Computed values

r2SCAN meta-GGA predicts that GaV2B (space group #63) has a mass per unit volume of 6.60 g cm⁻³, an E_compound − E_competing phases of 155 meV per atom, a cohesion energy of 5.05 eV atom⁻¹ and an electronic density of states at the Fermi level N(E_F) of 0.73 per eV per atom.

GGA-PBE gives B2 LaMg (space group Pm-3m) a mass per unit volume of 4.34 g cm⁻³, an E_compound − E_competing phases of -22 meV per atom, a cohesion energy of 2.98 eV atom⁻¹ and an electronic density of states at the Fermi level N(E_F) of 1.11 per eV per atom.

r2SCAN meta-GGA predicts that CoY5B (space group #129) has a mass per unit volume of 4.75 g cm⁻³, an E_compound − E_competing phases of 66 meV per atom, a cohesion energy of 4.63 eV atom⁻¹ and an electronic density of states at the Fermi level N(E_F) of 1.25 per eV per atom.

r2SCAN meta-GGA predicts that Pb2Cu2Sr (space group #129) has a mass per unit volume of 8.77 g cm⁻³, an E_compound − E_competing phases of 116 meV per atom, a cohesion energy of 3.25 eV atom⁻¹ and an electronic density of states at the Fermi level N(E_F) of 0.41 per eV per atom.